DFT results

Q: What does r2SCAN give for a Zn atom (bonded to 4 O; 3.84 Å from the defect) at an O vacancy (charge 0; the missing O was bonded to 2 In and 2 Zn; nearest metals Zn at 1.6 Å, In at 2.0 Å, Zn at 2.2 Å, In at 2.6 Å and Zn at 2.7 Å) in amorphous InZnO_x (In/Zn = 1/3) (remark: not checked against measurements; a learned potential made the glass; it may ionize in a larger cell; with the core hole its sign may differ)?
A: The initial-state Zn 1s core-level binding energy shift relative to the Zn average in the defect-free film is -0.01 eV and the ΔE<sub>B</sub>(Zn 1s, initial state) with respect to the same site in the defect-free cell is -0.04 eV.

Task: estimate the r2SCAN result for near-interface N_O after H addition in a stack of amorphous Al<sub>2</sub>O<sub>3</sub> on (001)-oriented bixbyite In<sub>2</sub>O<sub>3</sub> (in bixbyite In<sub>2</sub>O<sub>3</sub>, 0.1 Å from interface 1) (remark: one site in one model; this method missed its lab check).
Answer: N–H interatomic distance, q = 0 1.018 Å, nitrogen–hydrogen harmonic stretching wavenumber, charge state 0 3467 cm^-1, anharmonic N-H stretch vibration wavenumber, q = 0 3313 cm^-1, harmonic vibrational frequency of the N-D stretch, charge 0 2533 cm^-1 and anharmonic N-deuterium stretching vibrational frequency in the 0 charge state 2451 cm^-1

Q: What does harmonic transition-state theory on rev-vdW-DF2 give for the reaction SiCl2F2* → SiCl2F* + F* on Ni/Si-terminated NiSi(111) (remark: this method missed its lab check on barriers; the saddle is mainly another motion than the bond's breaking)?
A: The log10 of the forward rate constant in s⁻¹ at 200 °C is 4.4, the log10 of the forward rate constant in s⁻¹ at 300 °C is 5.7, the log10 of the forward rate constant in s⁻¹ at 400 °C is 6.7, the common logarithm of the rate constant of the back reaction in s⁻¹ per site, at 300 °C and unit coverages is -4.3 and the log10 of the reaction probability per gas-surface collision at 300 °C is -7.7.

Task: estimate the RPBE//rev-vdW-DF2 result for the reaction Ti(N(CH3)2)2Cl2* + Al(N(CH3)2)2* → Al(N(CH3)2)2Cl* + Ti(N(CH3)2)2Cl* on Al-terminated γ-TiAl(110) (remark: may include the slab's own magnetism; close to its periodic image, so may depend on the cell's size; a lower minimum lies just before the saddle).
Answer: E<sub>a</sub> relative to separately adsorbed reactants 0.67 eV

Q: What does r2SCAN+rVV10//rev-vdW-DF2 give for splitting of SiCl(CH3)2* into co-products SiClCH3* and CH3* on the (0001) face of ruthenium (remark: not checked against measurements)?
A: The reaction energy relative to isolated adsorbed species, without coadsorbate interactions is -0.58 eV.

Task: estimate the PBE0-D3(BJ)//ωB97X-D3(BJ) result for the gas-phase DEA reaction e⁻ + PbCl → Pb⁻ + Cl (remark: not checked against measurements).
Answer: thermochemical threshold at 0 K 2.76 eV

Q: What does HSE06 ΔSCF on r2SCAN geometries give for an In atom (neighbours O at 2.07, 2.07, 2.11, 2.16 and 2.36 Å; nearest metal Zn at 3.11 Å; 2.34 Å from the defect) at an O vacancy (charge +2; the missing O was bonded to 4 In; nearest metals In at 2.0 Å, In at 2.1 Å, In at 2.3 Å, In at 2.6 Å and In at 3.4 Å) in amorphous In-Zn oxide (In:Zn = 2:1) (remark: not checked against measurements; a learned potential made the glass; without the cell's charged background, about 0.2 eV higher per unit of positive charge)?
A: The In 3d core-level binding energy shift relative to the In average in the defect-free film is 0.21 eV.

Q: What does r2SCAN give for a Ga atom (neighbours O at 1.84, 1.89, 1.95 and 1.97 Å; H at 1.64 Å; nearest metal Ga at 2.94 Å; 1.64 Å from the defect) at interstitial H (charge -1; as H on metal; nearest metals Ga at 1.6 Å, In at 1.8 Å, Ga at 3.3 Å, In at 3.3 Å and In at 3.5 Å) in amorphous InGaO_x (In/Ga = 1/1) (remark: such values missed their lab check; a learned potential made the glass; usually not the lowest form at this charge; includes a lasting rearrangement of the glass)?
A: The C_Q(⁷¹Ga) is 23.9 MHz and the EFG asymmetry parameter η is 0.36.

Task: estimate the transition-state theory on optB88-vdW//r2SCAN+rVV10 result for tetrakis(dimethylamido)hafnium adsorbed on a full inhibitor layer of (dimethylamino)trimethylsilane (bound by SiMe3(NMe2) + H* → SiC3H9* + C2H7N; 2.5 per nm²) on OH-terminated disordered RuO<sub>2</sub> layer on Ru(0001) at 3.8 OH/nm², modelling native ruthenium oxide (at a gas pressure of 10 Pa, in a 1.57 nm² simulation cell) (remark: not checked against measurements; its electronic state is in doubt; one patch of a glass that a learned potential made; with estimated vibrations).
Answer: log10 θ<sub>eq</sub> of the intact molecule at 250 °C, neglecting reactions -7.2

Task: estimate the r2SCAN result for the H<sub>i</sub>–N<sub>i</sub> center in 4H-SiC (M<sub>tot</sub> = 1 μ_B at q = +1, M<sub>tot</sub> = 0 μ_B at q = 0) (remark: this method missed its lab check).
Answer: transition level ε(+/0) measured from the VBM 0.32 eV and transition level ε(+/0) measured down from the CBM 2.29 eV

Q: What does LC-ωPBE-D3(BJ)/SMD//B3LYP-D4 give for HF<sub>2</sub>⁻ attack on a Si(CH<sub>3</sub>)(NH<sub>2</sub>)<sub>2</sub>-NHSiH<sub>3</sub> cluster representing SiCN with Si–N bond rupture in aqueous medium (explicit solvation by 3 further H2O, 1 mol dm⁻³ etchant, by an associative mechanism) (remark: this method missed its lab check; the change with temperature is unreliable; probably overstates the barrier, as another protonated group would leave first; ωB97M-V's Si-N barriers are far below those from measured etch rates)?
A: The log10(k<sub>Eyring</sub>/s⁻¹) per bond at 80 °C with 1 mol/L etchant is 1.8.

Task: estimate the r2SCAN with a full core hole result for an O atom (neighbours Zn at 1.91 Å (which has 4 O), Zn at 1.96 Å (4 O), In at 2.21 Å (6 O), In at 2.37 Å (6 O)) in amorphous In-Ga-Zn oxide (In:Ga:Zn = 3:1:2) (defect-free, quenched sample 2, 1 eV broadening, energy scale calibrated to ZnO's measured peak) (remark: such values missed their lab check; a learned potential made the glass).
Answer: oxygen K-edge XAS onset (0.25 Mb cross-section threshold) 531.93 eV, O K-edge absorption centroid position in the 528–548 eV window 538.27 eV, position of the 1st of 3 absorption peaks at the O K edge 533.8 eV, O K-edge absorption peak energy (2nd of 3 peaks) 537.1 eV and O K-edge XANES peak position (peak 3 of 3) 544.8 eV

Task: estimate the PBEsol + Boltzmann transport with a constant mean free path result for tetragonal Ca<sub>3</sub>Hg<sub>2</sub> [P4/mbm] (r2SCAN-optimized geometry) (remark: the same calculation in r2SCAN missed its lab check).
Answer: ordinary Hall coefficient for B ∥ a and ω<sub>cτ</sub> ≪ 1 at 295 K (R<sub>H</sub> < 0 for electrons) -2.07 ×10⁻¹⁰ m³/C, ordinary Hall resistivity per unit field ρ<sub>H</sub>/B at 295 K for weak B along c (negative for electron-like conduction) 4.33 ×10⁻¹⁰ m³/C and direction-averaged initial slope dρ_H/dB of the ordinary Hall resistivity at 295 K (negative if electron-like) 0.066 ×10⁻¹⁰ m³/C

Q: What does r2SCAN+rVV10 give for wurtzite AlN co-doped with Mg (4.17% of cation sites) and V (2.08% of cation sites) (zero stress, one Al<sub>45</sub>Mg<sub>2</sub>VN<sub>48</sub> special quasirandom structure (SQS)) (remark: this method missed its lab check)?
A: The optical dielectric constant normal to the c-axis is 4.38 and the ε<sub>zz</sub>^∞ (z ∥ c) is 4.62.

Q: What does r2SCAN+rVV10 give for normal Hf-O bond near the interface of a-HfO<sub>2</sub> on a-InGaZnO<sub>4</sub> (1.5 Å into the amorphous HfO2 from interface 2, total charge 0, reaction: Hf-O + H2 → Hf-H + H-O) (remark: one path at one site in one model; not checked against measurements)?
A: The total-energy change from initial to final state is 0.40 eV.

Q: What does PBEsol on r2SCAN+rVV10 geometries give for anatase TiO<sub>2</sub>:Al,Cl (1 Al replacing Ti, 1 Cl replacing O, 8-formula-unit cell) (most favorable arrangement found, P1 symmetry, no external stress, a ≤ b in the ideal anatase frame) (remark: not checked against measurements)?
A: The mean Born effective charge Z*<sub>aa</sub> of O is -3.13 e, the average Born effective charge of O along the b axis is -2.72 e, the site-averaged BEC of O along c is -2.69 e, the mean Born effective charge Z*<sub>aa</sub> of Cl is -0.35 e, the average Born effective charge of Cl along the b axis is -1.72 e and the site-averaged BEC of Cl along c is -1.26 e.

Task: estimate the ωB97X-D3(BJ) result for the transition state for the insertion reaction Ti(CH<sub>3</sub>)Cl<sub>3</sub> + SiH<sub>2</sub> → Ti(SiH<sub>2</sub>CH<sub>3</sub>)Cl<sub>3</sub> in the gas phase (S = 0 pathway).
Answer: distance between the Ti and C atoms of the bond being broken 2.03 Å, Mayer bond index of the breaking Ti···C bond 1.13, interatomic distance R(Ti-Si) of the incipient bond 3.92 Å, MBO(Ti···Si) for the bond being formed 0.03, interatomic distance R(Si-C) of the incipient bond 2.84 Å and MBO(Si···C) for the bond being formed 0.12

Q: What does LAK ΔSCF on r2SCAN geometries give for an O atom (bonded to 2 Hf at 2.01 to 2.10 Å and 1 Ta at 2.38 Å; 1.8 Å from the defect's centre; 2.2 Å into the amorphous HfO2 from the electrode's outer plane) at an O vacancy (3.8 Å into the amorphous HfO2 from the electrode's outer plane) in a stack of amorphous HfO<sub>2</sub> sandwiched between TaN(001) electrodes with 4.8 additional O atoms/nm² (remark: atoms' shifts narrowly missed their lab check; one small model of the interface; the stack has a lower, rebuilt form; the shift's zero is unsure by a few tenths of an eV)?
A: The shift in the oxygen 1s core-electron binding energy from its mean between 3 and 5.5 Å from the metal in defect-free amorphous HfO<sub>2</sub> is 0.04 eV.

Q: What does r2SCAN+rVV10 give for the polar Pca2₁ phase of Hf<sub>0.5</sub>Zr<sub>0.5</sub>O<sub>2</sub> with 6.25 cat.% Er and compensating vacancies on 1.56% of O sites (zero stress, one Hf<sub>15</sub>Zr<sub>15</sub>Er<sub>2</sub>O<sub>63</sub> special quasirandom structure (SQS)) (remark: not checked against measurements)?
A: The polycrystalline bulk modulus in the Hill approximation is 215 GPa and the shear modulus (Voigt–Reuss–Hill average) is 106 GPa.

Task: estimate the ωB97M-V/C-PCM//B3LYP-D4 result for the aqueous cleavage of the Si-O bond of Si(OSiH3)2(OH)-OSiH3 (a cluster model of SiO2) by H2PO4⁻ (3 further explicit waters, etchant at 1 mol/L, associative path) (remark: this method missed its lab check).
Answer: ΔG of the reactant complex vs. separated reactants (25 °C) 6.3 kJ mol⁻¹, first transition-state free energy referenced to the reactants at infinite separation (silicon–oxygen bond formation, 25 °C) 34.6 kJ mol⁻¹, G<sub>rel</sub> of the intermediate (adduct, 25 °C, separated reactants as reference) 22.9 kJ mol⁻¹, relative Gibbs energy of TS2 (Si-O cleavage and H transfer, 25 °C, separated reactants = 0) 53.3 kJ mol⁻¹ and Gibbs free energy of the product complex relative to the separated reactants at 25 °C 20.2 kJ mol⁻¹

Q: What does LAK on r2SCAN geometries give for InGaZnO<sub>4</sub> (space group R3m) doped with 3.1×10²¹ cm⁻³ Si on 25% of the In sites (Ga and Zn on separate crystal planes, periodically arranged neutral dopants, cell fixed to the undoped r2SCAN one, spin-orbit interaction omitted) (remark: not checked against measurements)?
A: The no. of mobile electrons per dopant atom is 1.

Task: estimate the CCSD(T)//ωB97X-D3(BJ) result for the electron-attachment-induced fragmentation of vapor-phase SiCl<sub>2</sub>(NH<sub>2</sub>)<sub>2</sub> into SiCl(NH<sub>2</sub>)<sub>2</sub>⁻ and neutral Cl (remark: not checked against measurements).
Answer: thermochemical threshold at 0 K 3.36 eV

Q: What does HSE06 ΔSCF on r2SCAN geometries give for S on N's site next to a vacancy of Al in wurtzite AlN [P63mc] (charge -2, atom: Al with 3 N at 1.87 to 1.88 Å and 1 S at 2.20 Å, 2.2 Å from the defect) (remark: such values missed their lab check, which had only other elements)?
A: The Al 2p core-level shift relative to the perfect crystal is -0.71 eV.

Q: What does TASK on r2SCAN geometries give for Al-doped SiGe (F-43m, 3.7×10²⁰ cm⁻³, 1.56% of Ge sites substituted) (long-range-ordered alloy, regularly spaced neutral dopants, constrained to the pristine r2SCAN cell, no SO coupling) (remark: not checked against measurements)?
A: The doping-induced valence band edge shift (aligned at the host cores) is 0.066 eV, the unfolded weight at the valence band edge E<sub>v</sub> is 97 %, the projection of the VBM state onto Al is 1.4 %, the CBM shift upon doping, with host-core alignment is 0.025 eV, the spectral weight retained by the conduction band edge is 99 % and the percentage contribution of aluminum to the conduction band minimum (CBM) is 0.3 %.

Task: estimate the r2SCAN+rVV10 result for one Cu atom on a free-standing pristine PtS<sub>2</sub> monolayer with the octahedral 1T structure (adsorbed state, relaxed) (remark: the spin state depends on the k-mesh).
Answer: m<sub>Hirshfeld</sub>(Cu) 0.07 Bohr magnetons and total magnetic moment 1 Bohr magnetons

Q: What does ωB97M(2)//PBE0-D3(BJ) give for the gas-phase reaction Pt(CO)3(py) → Pt(CO)2(py) + CO (py: pyridine) (remark: not checked against measurements)?
A: The bond strength as the dissociation enthalpy at T = 298 K is 61.9 kJ mol⁻¹.

Q: What does PBEsol give for rutile-structured TiO<sub>2</sub> with Al-for-Ti and F-for-O substitutions (1 and 1, respectively, per 8-f.u. supercell) (lowest-energy configuration found, (110) film under +2% biaxial strain, space group P1) (remark: not checked against measurements)?
A: The frequency of the lowest optical mode at Γ in the 24-atom cell without LO-TO splitting is 62 cm^-1 and the maximum optical phonon frequency at Γ (24-atom cell, LO–TO splitting neglected) is 792 cm^-1.

Q: What does DD-PBE0 give for O-site vacancy in 1:5 In:Zn amorphous oxide (cation atomic ratio) (averaged over sites, Fermi level at E<sub>C</sub>, chemical potential from ½O<sub>2</sub>) (remark: a learned potential made the glass; not checked against measurements; some of its traps are shallow in r2SCAN, and may ionise in a larger cell)?
A: The defect formation energy, q = 0 is 3.53 eV.

Task: estimate the harmonic transition-state theory on RPBE//rev-vdW-DF2 result for SiHN(CH<sub>3</sub>)<sub>2</sub>* dissociation into N(CH<sub>3</sub>)<sub>2</sub>* + SiH* on the silicon-terminated (210) surface of HfSi (b < c < a setting).
Answer: log10 of the forward rate constant in s⁻¹ at 200 °C 3.8, log10 of the forward rate constant in s⁻¹ at 300 °C 5.4, log10 of the forward rate constant in s⁻¹ at 400 °C 6.6 and common logarithm of the rate constant of the back reaction in s⁻¹ per site, at 300 °C and unit coverages 8.1

Task: estimate the r2SCAN result for Cs interstitial in a-Al<sub>2</sub>O<sub>3</sub> (for q = +1, averaged over cells with only the lowest-energy site of each counted) (remark: a learned potential made the glass).
Answer: Bader charge of Cs 0.82 e and total magnetic moment 0 Bohr magnetons

Task: estimate the optB88-vdW//rev-vdW-DF2 result for the elementary step Mo(N(CH<sub>3</sub>)<sub>2</sub>)4* → Mo(CH<sub>3</sub>NCH<sub>2</sub>)(N(CH<sub>3</sub>)<sub>2</sub>)3* + H* on the C-covered Mo(110) surface (9.1 C atoms nm⁻²) (supercell area of 1.75 nm²) (remark: the same calculation in rev-vdW-DF2 missed its lab check on clean surfaces' barriers; the surface itself rearranges; the layer rearranges into a lower form than its reference; it may split as it lands; the layer has a lower arrangement that the search missed; counts from the reactant's rearranged layer; may include a further rebuilding of the surface).
Answer: E<sub>TS</sub> − E<sub>IS</sub>, with the adsorbed reactant as initial state 0.89 eV

Task: estimate the transition-state theory on rev-vdW-DF2//r2SCAN+rVV10 result for the reaction [C4H9O3P]H* + MoCl5 → [C4H9O3P]MoCl4* + HCl at a full inhibitor layer of butylphosphonic acid (bound by BuPO3H2 → PC4H10O3* + ½ H2; 5.6 per nm²), less one molecule per cell, on bare TiN(100) (1.78 nm² cell, gas at 10 Pa) (remark: not checked against measurements; an unconfirmed saddle; each molecule is taken to wait as the bound ion; other bonds change too; the adsorbed precursor is ionized, so this holds only at about one per cell; the separated products may be too high; with estimated vibrations).
Answer: log10 of the net rate per site in s⁻¹ at 250 °C, ignoring competing reactions -3.7, log10 of the net rate per site in s⁻¹ at 400 °C, ignoring competing reactions -3.4 and log10 of the net rate per site in s⁻¹ at 550 °C, ignoring competing reactions -3.2